Calculated properties

With DFT-PBE, we obtain for A-gadolinium oxide a maximum local moment m<sub>max</sub> of 6.77 μB, a saturation magnetization of 0.00 T and a FM stabilisation energy against the most favourable competing order of -8 meV per magnetic atom.